Simulation summary

α-PbO$_2$-type (TiO$_2$)_8 cell with Be occupying 1 and W occupying 1 of the Ti positions, stress-free P1 structure, lowest-energy arrangement identified | r2SCAN+rVV10 (remark: not checked against measurements; the α-PbO2-type cell is partly reconstructed; the α-PbO2-type cell's phonons weren't tested) | mean bond distance around Be 1.655 Å | ECoN(Be) 3.8 | mean bond distance around Ti 1.938 Å | ECoN(Ti) 5.5 | mean bond distance around W 1.899 Å | ECoN(W) 5.6
rs-MgO (16-f.u. supercell, 4 Mg replaced with Be), (111) thin film clamped to the TiN substrate lattice, modeled by one SQS in space group P1 | r2SCAN+rVV10 (remark: not checked against measurements; for one orientation of the dopants) | mean bond distance around Be 1.594 Å | minimum Be bond distance d$_{min}$ 1.545 Å | ECoN(Be) 2.9 | maximum displacement d$_{max}$ of Be from its ideal site 1.02 Å | mean bond distance around Mg 2.096 Å | minimum Mg bond distance d$_{min}$ 1.973 Å
anatase TiO2 with 1 Be for Ti and 2 F for O in 16 formula units, lowest arrangement found, stress-free, space group P1 | r2SCAN+rVV10 (remark: not checked against measurements) | mean bond distance around Be 1.569 Å | ECoN(Be) 3 | mean bond distance around Ti 1.941 Å | ECoN(Ti) 5.9